Simulation summary

Si dangling bond (backed by two Si and one Ge) with added H near the interface of HfO2/SiO2 on Si0.75Ge0.25(001) strained to Si, 0.5 Å into Si₀.₇₅Ge₀.₂₅ from interface 1 (top (001) face of Si₀.₇₅Ge₀.₂₅, in contact with SiO₂) by HSE06 (remark: one site in one model; a lower structure may be missing; this method missed its lab check) -> H binding energy at fixed charge state q = 0 (free-atom reference, positive = bound) 3.46 eV, energy released on binding a free H atom when E_F lies at the top of the Si₀.₇₅Ge₀.₂₅ valence band 3.46 eV, E_b vs. free H atom (E_F = E_v + E_g/2 in Si₀.₇₅Ge₀.₂₅, > 0 if bound) 3.46 eV, energy gain on capture of a neutral H atom from vacuum (Fermi level at the Si₀.₇₅Ge₀.₂₅ conduction-band minimum, positive if exothermic) 3.12 eV
near-interfacial V_O defect with one H atom added, a-SiO₂ on a-InGaZnO₄, model #2, 3.2 Å into the a-InGaZnO₄ from interface 1 by r²SCAN (remark: one site in one model; the passivant doesn't stay bonded at the defect; includes a wider rearrangement of the stack; an unsure charge correction; not checked against measurements) -> hydrogen binding energy (positive when bound, relative to the free atom) for E_F at the bottom of the conduction band of amorphous InGaZnO₄ 4.28 eV
an O vacancy with added H near the interface of amorphous Al2O3 on amorphous InGaZn4O7, 2.2 Å into the amorphous InGaZn4O7 from interface 1 by r²SCAN (remark: one site in one model; the passivant doesn't stay bonded at the defect; not checked against measurements) -> H binding energy at fixed charge state q = +1 (free-atom reference, positive = bound) 3.42 eV, hydrogen binding energy (positive when bound, relative to the free atom) for E_F at the bottom of the conduction band of amorphous InGaZn₄O₇ 2.81 eV
nitrogen substituting for oxygen together with added hydrogen near the amorphous HfO₂/amorphous InGaZn₄O₇ interface, 6.7 Å into the a-InGaZn₄O₇ from interface 1 by r²SCAN (remark: one site in one model; includes a wider rearrangement of the stack; not checked against measurements) -> hydrogen binding energy (positive when bound, relative to the free atom) for a midgap Fermi level in amorphous InGaZn₄O₇ 4.19 eV
silicon dangling bond with three silicon neighbors after hydrogen addition, close to the interface of Al₂O₃ with Si(001), interface 2 (lower Si(001) face in contact with Al₂O₃), 0.6 Å into the Si by HISS (remark: one site in one model; a lower structure may be missing; the same calculation in HSE06 missed its lab check) -> H binding energy at fixed charge state q = 0 (free-atom reference, positive = bound) 3.53 eV, energy required to remove H as a free atom with E_F at the top of the Si valence band 3.40 eV, E_bind (isolated H atom reference, E_F = E_V + E_g/2 of Si, > 0 if bound) 3.53 eV, hydrogen binding energy referenced to the free atom for a Fermi level at the silicon conduction band edge (positive when bound) 3.23 eV
an O vacancy with added H near the interface of amorphous Al2O3 on bixbyite In2O3(001), 0.1 Å into the amorphous Al2O3 from interface 1 by r²SCAN (remark: one site in one model; a nearby site is lower; a lower state of another sort isn't counted; a lower structure may be missing; the passivant doesn't stay bonded at the defect; not checked against measurements) -> H binding energy at fixed charge state q = +2 (free-atom reference, positive = bound) 2.67 eV, E_bind referenced to a free H atom (Fermi energy at the VBM of bixbyite-phase In₂O₃, positive if favorable) 4.42 eV, binding energy with respect to free atomic hydrogen for a mid-gap Fermi level in bixbyite-type In₂O₃ (positive means favourable) 3.59 eV, E_b vs. free H atom (E_F = E_c of bixbyite In₂O₃, > 0 if bound) 2.76 eV
P_Si + H near the SiO₂/Si(001) interface, at a depth of 3.7 Å in the Si from interface 1 by r²SCAN (remark: one site in one model; its depth differs with its charge; not checked against measurements) -> H binding energy at fixed charge state q = +1 (free-atom reference, positive = bound) 1.16 eV, energy required to remove H as a free atom with E_F at the top of the Si valence band 1.16 eV
•Si≡C3 center with H added close to the SiO₂/4H-SiC{0001} interface of model 2, d = 0.8 Å into 4H-SiC, interface 1: SiO₂/Si-face 4H-SiC(0001) by r²SCAN (remark: one site in one model; a lower structure may be missing; the same calculation in HSE06 missed its lab check) -> H binding energy at fixed charge state q = 0 (free-atom reference, positive = bound) 3.77 eV, energy gained on binding a free H atom with the Fermi level at the top of the 4H-SiC valence band 2.50 eV, E_b vs. free H atom (E_F = E_v + E_g/2 in 4H-SiC, > 0 if bound) 3.77 eV, binding energy with respect to free atomic hydrogen for a Fermi level at the 4H-SiC conduction-band edge (positive means favourable) 3.69 eV
Si dangling bond (backed by two Si and one Ge) with added H near the interface of HfO2/SiO2 on Si0.5Ge0.5(001) strained to Si, depth 0.6 Å in Si₀.₅Ge₀.₅, interface 4 = lower (001) Si₀.₅Ge₀.₅ face meeting SiO₂ by HISS (remark: one site in one model; a lower structure may be missing; the same calculation in HSE06 missed its lab check) -> H binding energy at fixed charge state q = 0 (free-atom reference, positive = bound) 3.38 eV, energy released on binding a free H atom when E_F lies at the top of the Si₀.₅Ge₀.₅ valence band 3.38 eV, E_b vs. free H atom (E_F = E_v + E_g/2 in Si₀.₅Ge₀.₅, > 0 if bound) 3.38 eV, energy gain on capture of a neutral H atom from vacuum (Fermi level at the Si₀.₅Ge₀.₅ conduction-band minimum, positive if exothermic) 2.99 eV
N dangling bond (backed by two Si) with added H near the interface of SiO2 on Si3N4 (model 2), 1.2 Å into the a-Si₃N₄ from interface 2 by HSE06 (remark: one site in one model; a lower structure may be missing; not checked against measurements) -> H binding energy at fixed charge state q = +1 (free-atom reference, positive = bound) 3.34 eV, H binding energy at fixed charge state q = 0 (free-atom reference, positive = bound) 5.04 eV, energy released on binding a free H atom, with the Fermi level at the valence-band maximum of amorphous Si₃N₄ 4.94 eV, hydrogen binding energy (positive when bound, relative to the free atom) for a midgap Fermi level in amorphous Si₃N₄ 4.38 eV, hydrogen binding energy (positive when bound, relative to the free atom) for E_F at the bottom of the conduction band of amorphous Si₃N₄ 2.16 eV
oxygen vacancy with incorporated hydrogen near the interface between amorphous Al₂O₃ and the amorphous InGaZnO₄ beneath it, 5.1 Å into the a-Al₂O₃ from interface 2 by HISS (remark: one site in one model; includes a wider rearrangement of the stack; a lower structure may be missing; the passivant doesn't stay bonded at the defect; not checked against measurements) -> H binding energy at fixed charge state q = +2 (free-atom reference, positive = bound) -0.49 eV
oxygen vacancy with incorporated hydrogen near the interface between amorphous Al₂O₃ and the amorphous In₃GaZn₂O₈ beneath it, 0.4 Å into the a-In₃GaZn₂O₈ from interface 1 by HISS (remark: one site in one model; a lower structure may be missing; the passivant doesn't stay bonded at the defect; its depth differs with its charge; not checked against measurements) -> energy released on binding a free H atom, with the Fermi level at the valence-band maximum of amorphous In₃GaZn₂O₈ 5.59 eV, hydrogen binding energy (positive when bound, relative to the free atom) for a midgap Fermi level in amorphous In₃GaZn₂O₈ 4.00 eV, hydrogen binding energy (positive when bound, relative to the free atom) for E_F at the bottom of the conduction band of amorphous In₃GaZn₂O₈ 2.40 eV
oxygen vacancy with incorporated hydrogen near the interface between amorphous HfO₂ and the amorphous InGa₃Zn₂O₈ beneath it, 0.2 Å into the a-HfO₂ from interface 1 by HSE06 (remark: one site in one model; includes a wider rearrangement of the stack; a lower structure may be missing; the passivant doesn't stay bonded at the defect; its depth differs with its charge; not checked against measurements) -> energy released on binding a free H atom, with the Fermi level at the valence-band maximum of amorphous InGa₃Zn₂O₈ 5.84 eV, hydrogen binding energy (positive when bound, relative to the free atom) for a midgap Fermi level in amorphous InGa₃Zn₂O₈ 4.41 eV, hydrogen binding energy (positive when bound, relative to the free atom) for E_F at the bottom of the conduction band of amorphous InGa₃Zn₂O₈ 2.98 eV
oxygen vacancy with incorporated hydrogen near the interface between amorphous Al₂O₃ and the amorphous InGa₃Zn₂O₈ beneath it, 4.9 Å into the a-InGa₃Zn₂O₈ from interface 1 by r²SCAN (remark: one site in one model; a lower structure may be missing; the passivant doesn't stay bonded at the defect; includes a wider rearrangement of the stack; its depth differs with its charge; not checked against measurements) -> energy released on binding a free H atom, with the Fermi level at the valence-band maximum of amorphous InGa₃Zn₂O₈ 4.77 eV, hydrogen binding energy (positive when bound, relative to the free atom) for a midgap Fermi level in amorphous InGa₃Zn₂O₈ 3.92 eV, hydrogen binding energy (positive when bound, relative to the free atom) for E_F at the bottom of the conduction band of amorphous InGa₃Zn₂O₈ 3.06 eV
aluminum substituting for indium together with added hydrogen near the amorphous HfO₂/amorphous In₃GaZn₂O₈ interface, 1.5 Å into the a-In₃GaZn₂O₈ from interface 1 by HSE06 (remark: one site in one model; includes a wider rearrangement of the stack; the passivant doesn't stay bonded at the defect; not checked against measurements) -> energy released on binding a free H atom, with the Fermi level at the valence-band maximum of amorphous In₃GaZn₂O₈ 4.24 eV
Cl on S's site with added H near the interface of amorphous HfO2 on monolayer MoS2, 1.3 Å from interface 1 in monolayer MoS₂ by HSE06+D3(BJ) (remark: one site in one model; not checked against measurements) -> H binding energy at fixed charge state q = +1 (free-atom reference, positive = bound) 3.24 eV, binding energy (positive if bound) relative to a free H atom (Fermi level at the VBM of monolayer MoS2) 4.80 eV, binding energy (positive if bound) relative to a free H atom (Fermi level at mid-gap of monolayer MoS2) 3.74 eV
tin substituting for gallium together with added hydrogen near the amorphous HfO₂/amorphous InGaZnO₄ interface, 6.2 Å into the a-InGaZnO₄ from interface 1 by r²SCAN (remark: one site in one model; not checked against measurements) -> H binding energy at fixed charge state q = +1 (free-atom reference, positive = bound) 1.80 eV, energy released on binding a free H atom, with the Fermi level at the valence-band maximum of amorphous InGaZnO₄ 4.35 eV, hydrogen binding energy (positive when bound, relative to the free atom) for a midgap Fermi level in amorphous InGaZnO₄ 3.59 eV, hydrogen binding energy (positive when bound, relative to the free atom) for E_F at the bottom of the conduction band of amorphous InGaZnO₄ 2.84 eV
an O vacancy with added H near the interface of La-doped HfO2/SiO2 on Si(001), 0.2 Å into the amorphous HfO2 from interface 2, the first interface of SiO2 with HfO2 by HSE06 (remark: one site in one model; includes a wider rearrangement of the stack; a lower structure may be missing; the passivant doesn't stay bonded at the defect; its depth differs with its charge; not checked against measurements) -> energy required to remove H as a free atom with E_F at the top of the Si valence band 2.40 eV, E_bind (isolated H atom reference, E_F = E_V + E_g/2 of Si, > 0 if bound) 1.83 eV